DFT results

tetragonal Ta₂Fe₂BiSb (space group #115) by rSCAN => calculated bandgap 1.06 eV
Ga₂O₃, (0001)-oriented slab, ~9 Å thick, outermost Ga replaced by Sc by GGA-PBEsol => EA 1.31 eV